Crystal; Symmetry; Method; Result
monoclinic K2CoI3Br; P21/m; r2SCAN+U+rVV10; formation energy -1.17 eV/atom
hexagonal La2Zn6Si3; P-62m; r2SCAN; bulk elastic modulus 87 GPa
triclinic C19H17NaO19Zn3; P1; r2SCAN+rVV10; "mean atoms-in-molecules (AIM) charge on Na 0.90 e; mean atoms-in-molecules (AIM) charge on Zn 1.42 e; mean atoms-in-molecules (AIM) charge on H 0.42 e; mean atoms-in-molecules (AIM) charge on C 0.62 e; mean atoms-in-molecules (AIM) charge on O -1.27 e"
monoclinic Fe3TeO8; P2; r2SCAN+U; "mean atoms-in-molecules (AIM) charge on Fe 1.99 e; mean atoms-in-molecules (AIM) charge on Te 3.46 e; mean atoms-in-molecules (AIM) charge on O -1.18 e"
tetragonal Mg2Rh5GaP2; P4/mbm; r2SCAN; "occupation n_4d per Rh atom 8.4; rhodium 4d band centre (filled states only, Fermi level at zero) -3.22 eV; occupation n_4s per Ga atom 1.2; gallium 4s band centre (filled states only, Fermi level at zero) -7.52 eV; occupation n_4p per Ga atom 2.4; gallium 4p band centre (filled states only, Fermi level at zero) -3.63 eV"
tetragonal La2Ni4AlSn3; P-4m2; r2SCAN; "imaginary part of the interband dielectric function at 3 eV 9.2; imaginary part of the interband dielectric function at 5 eV 8.2"
trigonal NaAgNpBr6; P-31c; r2SCAN+U; "V_zz(Na) 0.083 ×10²¹ V/m²; EFG asymmetry (Na) 0.00; magnitude of the Na quadrupole coupling constant 0.208 MHz; highest Na NQR frequency 0.104 MHz; V_zz(Ag) -0.101 ×10²¹ V/m²; EFG asymmetry (Ag) 0.00"
HfTi3Zn2; P4/mmm; r2SCAN; "orbital-resolved DOS at E_F for Hf 5d (eV⁻¹ per Hf atom) 0.40; orbital-resolved DOS at E_F for Ti 3d (eV⁻¹ per Ti atom) 1.26; orbital-resolved DOS at E_F for Zn 3d (eV⁻¹ per Zn atom) 0.013"
monoclinic K2RuF5; C2/m; r2SCAN; calculated direct band gap 0.86 eV
tetragonal V4Co5Sb5; I-4; r2SCAN; "conduction-band density-of-states effective mass 3.3 m_0; effective density of states in the conduction band at 300 K 1.5e+20 cm⁻³; energy separation to the next conduction band 0.11 eV; hole eff. mass 2.7 m_0; m*_DOS,h 7.1 m_0; effective density of states for holes at T = 300 K 4.8e+20 cm⁻³"
tetragonal Y2Cu4Zn3Al; P-4m2; r2SCAN; "400–700 nm absorption cross section per volume of a sphere in water in the small-particle limit 32 μm²/μm³; 700–1350 nm absorption cross section per volume of a sphere in water in the small-particle limit 2.6 μm²/μm³"
hexagonal Ba3Sr3Ca; P63/m; r2SCAN; "G-modulus 7.3 GPa; Young's modulus (Y) 17.9 GPa; Poisson's ratio σ 0.23; mass per unit volume 2.91 g/cm3; bulk modulus 10.9 GPa; elastic anisotropy (universal index) 0.31"